Q: What does harmonic transition-state theory on r²SCAN+rVV10//rev-vdW-DF2 give for the decomposition of TiNF* to TiN* and F* on the N/Ti-terminated (100) surface of TiN (remark: the same calculation in rev-vdW-DF2 missed its lab check on barriers)?
A: The log10 of the forward rate constant in s⁻¹ (200 °C) is -7.2, the log10 of the forward rate constant in s⁻¹ (300 °C) is -3.7, the log10 of the forward rate constant in s⁻¹ (400 °C) is -1.3 and the log10 of the backward rate constant in s⁻¹ (300 °C, per site at unit coverages) is 5.6.

Q: What does harmonic transition-state theory on optB88-vdW//rev-vdW-DF2 give for the dissociation of adsorbed SiCl4 into adsorbed SiCl3 and Cl on Ru(0001) (remark: the same calculation in rev-vdW-DF2 missed its lab check on barriers)?
A: The log10 of the forward rate constant in s⁻¹ (200 °C) is 10.0, the log10 of the forward rate constant in s⁻¹ (300 °C) is 10.5, the log10 of the forward rate constant in s⁻¹ (400 °C) is 10.9, the log10 of the backward rate constant in s⁻¹ (300 °C, per site at unit coverages) is -9.5 and the log10 of the reaction probability per collision from the gas (300 °C) is -0.4.